Computed values

| Crystal | Symmetry | Method | Result |
|---|---|---|---|
| Cd4BeTe5 | I-4 | r²SCAN+rVV10 shifted to the HSE06 gap | RI at 589 nm (polarization ⊥ c) 3.06; index of refraction for c-polarized light (589 nm) 3.08 |
| RbVSbI6 | P312 | r²SCAN+U+rVV10 shifted to the HSE06 gap | RI at 589 nm (polarization ⊥ c) 2.46; index of refraction for c-polarized light (589 nm) 2.32 |
| Nd3NiGaSe7 | P63 | r²SCAN shifted to the HSE06 gap | RI at 589 nm (polarization ⊥ c) 2.94; index of refraction for c-polarized light (589 nm) 3.03 |
| Co(H2PO4)2·2H2O | P21/c | r²SCAN+U+rVV10 shifted to the HSE06 gap | index of refraction for 589 nm light polarized perpendicular to the bc-plane 1.56; refractive index for 589 nm light polarised parallel to the b-axis 1.60; index of refraction for c-polarized light (589 nm) 1.61 |